At the optB86b-vdW level, a parallel bilayer of MoS2 sliding from AbA BcB to AbA CaC stacking (under a vertical pressure of 0.5 GPa, sites lettered from the bottom, anions in capitals) (remark: not checked against measurements) shows a maximum lateral force per unit area during interlayer sliding of 593 MPa.